β-Si3N4, O_N center, 2c (on the threefold axis) N site, charge +1, no free-carrier scattering, 1e20 defects/cm³ | HSE06 (partly with r²SCAN force constants) + T-matrix and Boltzmann transport (remark: the same calculation in r2SCAN missed its lab check on dopants that give free carriers; the defect's scattering is probably a little low; this method makes the pure crystal's conductivity far too high) | lattice thermal conductivity at 300 K (perpendicular to c): 130 W/(m K) | lattice thermal conductivity at 300 K (along c): 299 W/(m K)
amorphous SiO2 surface with an OH density of 4.1 nm⁻², reaction OH* + MeSH → SMe* + H2O (MeSH = methanethiol), 1.45 nm² cell, gas at 10 Pa | transition-state theory on optB88-vdW//r²SCAN+rVV10 (remark: r2SCAN+rVV10 missed its lab check on sticking probabilities; one patch of a glass that a learned potential made; the adsorbed and transition states count from slightly different forms of the surface; the reference surface relaxed to a lower form; the slab has a lower form) | Arrhenius activation energy of the reaction from the adsorbed state (250 °C): 1.76 eV | log10 of the rate constant of the reaction from the adsorbed state in s⁻¹ (250 °C): -6.1
amorphous InGaZnO4 of low density (4.75 g/cm³), O atom (bonded to 1 In and 3 Zn; 3.27 Å from the defect) at interstitial H (charge +1; as a hydroxyl; nearest metals In at 2.5 Å, In at 2.6 Å, In at 2.7 Å, Zn at 2.9 Å and Ga at 3.2 Å) | r2SCAN (remark: such values missed their lab check; a learned potential made the glass) | quadrupole coupling C_Q of ¹⁷O: 3.14 MHz | field-gradient asymmetry η: 0.23
3C-SiC, (V_Si + V_C) complex, 3C polytype, charge +1, spin 3/2, about C3v symmetry, nucleus: C with 4 Si at 1.88 to 1.89 Å, 2.92 Å from the atom with the most spin, mean of 6 alike | HSE06 (remark: a state with opposed spins is lower; not HSE06's ground state) | isotropic ¹³C hyperfine coupling a: 5.90 MHz | axial ¹³C hyperfine coupling b (A∥ = a + 2b): 1.56 MHz | net spin on the atom (in its Voronoi cell): 0.042 electrons | net s spin on the atom (in its PAW sphere): 0.003 electrons | net p spin on the atom (in its PAW sphere): 0.023 electrons
monoclinic HfO2, B_i center, charge -2, spin 1/2, about C1 symmetry, nucleus: Hf with 7 O at 2.03 to 2.29 Å and 1 B at 2.55 Å, 2.55 Å from the atom with the most spin | r²SCAN on HSE06 geometries (remark: this charge is never the stable one) | net spin on the atom (in its Voronoi cell): 0.147 electrons
C2H6/(2×1)-O/Mo(110) with half a monolayer of threefold-site O, coverage 0.89 per nm², intact | rev-vdW-DF2 (remark: not checked against measurements) | adsorption energy (negative if bound): -0.27 eV
supported Ir_2 cluster on bare α-Al2O3(0001), lowest heaped or upright form | r²SCAN+rVV10 (remark: the heaped form may be barely stable, or a saddle) | shortest Ir-Ir distance within the cluster: 2.24 Å | shortest distance to a surface O atom: 2.12 Å | net Bader charge on the cluster: -0.22 e | net Hirshfeld spin moment on the cluster: 2.0 μB | adhesion energy against the free cluster frozen in this shape (positive if bound): 2.67 eV
Ru(0001)-(2×2)-O (0.25 ML, hcp sites), reaction Ru(EtCp)2 → C14H17Ru* + H* (by C-H scission, on the surface's metal atoms; Ru(EtCp)2 = bis(ethylcyclopentadienyl)ruthenium), 1.01 nm² cell, gas at 10 Pa | transition-state theory on optB88-vdW//r²SCAN+rVV10 (remark: r2SCAN+rVV10 missed its lab check on sticking probabilities; assumes that the H is carried off; crowded by its periodic images) | log10 of the net rate per site in s⁻¹, ignoring competing reactions (150 °C): 4.2 | log10 of the net rate per site in s⁻¹, ignoring competing reactions (250 °C): 4.1 | log10 of the net rate per site in s⁻¹, ignoring competing reactions (350 °C): 4.1 | log10 of the net rate per site in s⁻¹, ignoring competing reactions (450 °C): 4.1